Compound, Case, Method, Remark, Result
clean W(110), "Si atom (bonded to 2 H, and to 3 W of the surface) of intact adsorbed Si2H6, coverage 0.88 × 10¹⁴ cm⁻²", RPBE ΔSCF on r2SCAN+rVV10 geometries, "not checked against measurements; partly dissociated, with a bond stretched by over 18%; at best metastable, as a reacted form is lower", "core-level Si 2p3/2 binding-energy shift (relative to Si bonded to 3 H and Si in gaseous Si2H6, after adding the adsorbate-free surface's work function) -1.93 eV"
a-In-Ga-O (cation ratio In:Ga = 1:5), "O atom (bonded to 3 Ga; 3.65 Å from the defect) at interstitial H (charge +1; as a hydroxyl; nearest metals Ga at 2.3 Å, Ga at 2.5 Å, Ga at 2.5 Å, Ga at 2.7 Å and Ga at 3.2 Å)", r2SCAN, "not checked against measurements; a learned potential made the glass; without the cell's charged background, about 0.2 eV higher per unit of positive charge; with the core hole its sign may differ", initial-state O 1s binding-energy shift (relative to its element's mean in the defect-free film) 0.30 eV; initial-state O 1s binding-energy shift (relative to the same atom without the defect) 0.13 eV